Simulation summary

| formula | case | theory | remark | q_Bader(attacked Zn) [e] | partial charge (Bader) on the leaving O [e] | partial charge (Bader) on the molecule's F [e] | net atomic charge of the transferred H from Bader analysis [e] |
|---|---|---|---|---|---|---|---|
| ZnSnO3 in the amorphous state | reaction Zn-O + HF → Zn-F + H-O of one molecule with one Zn-O bond, at one 2 Å bond picked for a low transition state and for a low product, with the attacked Zn bonded to 4 O, and the leaving O to 1 Zn and 2 Sn at angles of 102° and 117° to the bond, in the product | r²SCAN+rVV10 | a learned potential made the glass; other bonds change too; the molecule falls apart with no barrier; the attacked bond doesn't fully break | 1.37 | -1.29 | -0.79 | 0.64 |